According to r²SCAN, TiAuZn2 (F-43m) has an interband ε2 (0.5 eV) of 9.1, an interband ε2 (0.75 eV) of 14, an interband ε2 (1 eV) of 28, an interband ε2 (1.25 eV) of 30, an interband ε2 (1.5 eV) of 23 and an interband ε2 (2 eV) of 15.

According to r²SCAN, Sc3Zr3FeSb2 (P-62m) has an interband ε2 (0.5 eV) of 55, an interband ε2 (0.75 eV) of 43, an interband ε2 (1 eV) of 30, an interband ε2 (1.25 eV) of 25, an interband ε2 (1.5 eV) of 21 and an interband ε2 (2 eV) of 17.

At the r²SCAN level, NdFeSi (P4/nmm) shows an interband ε2 (0.5 eV) of 73, an interband ε2 (0.75 eV) of 37, an interband ε2 (1 eV) of 26, an interband ε2 (1.25 eV) of 22, an interband ε2 (1.5 eV) of 19 and an interband ε2 (2 eV) of 14.

At the r²SCAN level, Pt2ZrIn (P63/mmc) shows an interband ε2 (0.5 eV) of 18, an interband ε2 (0.75 eV) of 9.6, an interband ε2 (1 eV) of 16, an interband ε2 (1.25 eV) of 22, an interband ε2 (1.5 eV) of 12 and an interband ε2 (2 eV) of 8.8.

At the r²SCAN level, YRhGa (Pnma) shows an interband ε2 (3 eV) of 15 and an interband ε2 (5 eV) of 7.3.

At the r²SCAN level, DyCr2Si2 (I4/mmm) shows an interband ε2 (3 eV) of 18 and an interband ε2 (5 eV) of 7.4.

At the r²SCAN level, Pt3GeSi2 (P21/m) shows an interband ε2 (3 eV) of 16 and an interband ε2 (5 eV) of 10.

According to r²SCAN, LaPdCuIn (R3m) has an interband ε2 (0.5 eV) of 60, an interband ε2 (0.75 eV) of 38, an interband ε2 (1 eV) of 22, an interband ε2 (1.25 eV) of 18, an interband ε2 (1.5 eV) of 15 and an interband ε2 (2 eV) of 8.9.

At the r²SCAN level, BaSrPtAu (P3m1) shows an interband ε2 (0.5 eV) of 10, an interband ε2 (0.75 eV) of 21, an interband ε2 (1 eV) of 14, an interband ε2 (1.25 eV) of 12, an interband ε2 (1.5 eV) of 11 and an interband ε2 (2 eV) of 7.1.

According to r2SCAN+rVV10, CuAsS (R-3m) has an interband ε2 (0.5 eV) of 46, an interband ε2 (0.75 eV) of 26, an interband ε2 (1 eV) of 13, an interband ε2 (1.25 eV) of 7.0, an interband ε2 (1.5 eV) of 4.3 and an interband ε2 (2 eV) of 2.9.

According to r2SCAN+U, CaCu3Co4O12 (Im-3) has an interband ε2 (0.5 eV) of 1.8, an interband ε2 (0.75 eV) of 0.76, an interband ε2 (1 eV) of 1.4, an interband ε2 (1.25 eV) of 2.2, an interband ε2 (1.5 eV) of 3.7 and an interband ε2 (2 eV) of 5.1.

At the r²SCAN level, CaRu2Al10 (Cmcm) shows an interband ε2 (0.5 eV) of 55, an interband ε2 (0.75 eV) of 37, an interband ε2 (1 eV) of 27, an interband ε2 (1.25 eV) of 26, an interband ε2 (1.5 eV) of 24 and an interband ε2 (2 eV) of 30.

At the r2SCAN+rVV10 level, CaHf4Se8 (R-3m) shows an interband ε2 (3 eV) of 4.8 and an interband ε2 (5 eV) of 6.2.

At the r²SCAN level, Hf4SiN3 (P63/mmc) shows an interband ε2 (0.5 eV) of 63, an interband ε2 (0.75 eV) of 43, an interband ε2 (1 eV) of 45, an interband ε2 (1.25 eV) of 52, an interband ε2 (1.5 eV) of 32 and an interband ε2 (2 eV) of 24.

At the r²SCAN level, Ca3Pd6PtB2 (R-3m) shows an interband ε2 (0.5 eV) of 52, an interband ε2 (0.75 eV) of 51, an interband ε2 (1 eV) of 47, an interband ε2 (1.25 eV) of 42, an interband ε2 (1.5 eV) of 25 and an interband ε2 (2 eV) of 18.

According to r²SCAN, ZrTi2 (Cmcm) has an interband ε2 (0.5 eV) of 60, an interband ε2 (0.75 eV) of 61, an interband ε2 (1 eV) of 53, an interband ε2 (1.25 eV) of 39, an interband ε2 (1.5 eV) of 31 and an interband ε2 (2 eV) of 27.

According to r²SCAN, Mg2RhZn (Pm) has an interband ε2 (0.5 eV) of 70, an interband ε2 (0.75 eV) of 54, an interband ε2 (1 eV) of 35, an interband ε2 (1.25 eV) of 25, an interband ε2 (1.5 eV) of 20 and an interband ε2 (2 eV) of 15.

At the r²SCAN level, Nb4Zn (Fmmm) shows an interband ε2 (0.5 eV) of 116, an interband ε2 (0.75 eV) of 84, an interband ε2 (1 eV) of 41, an interband ε2 (1.25 eV) of 29, an interband ε2 (1.5 eV) of 23 and an interband ε2 (2 eV) of 21.

According to r²SCAN, PbPd2O4 (I41/a) has an interband ε2 (3 eV) of 6.4 and an interband ε2 (5 eV) of 3.9.

According to r²SCAN, BaIr6Al12 (R-3m) has an interband ε2 (0.5 eV) of 55, an interband ε2 (0.75 eV) of 37, an interband ε2 (1 eV) of 29, an interband ε2 (1.25 eV) of 17, an interband ε2 (1.5 eV) of 11 and an interband ε2 (2 eV) of 11.

According to r2SCAN+rVV10, Ba2GaBiSb (Pmmn) has an interband ε2 (3 eV) of 8.8 and an interband ε2 (5 eV) of 7.9.

At the r²SCAN level, Mg2CuZn (P4/mmm) shows an interband ε2 (3 eV) of 3.5 and an interband ε2 (5 eV) of 2.6.

According to r²SCAN, MnNi4Ga3 (R-3m) has an interband ε2 (3 eV) of 10 and an interband ε2 (5 eV) of 8.3.

At the r²SCAN level, ScMgSb (P4/nmm) shows an interband ε2 (3 eV) of 12 and an interband ε2 (5 eV) of 10.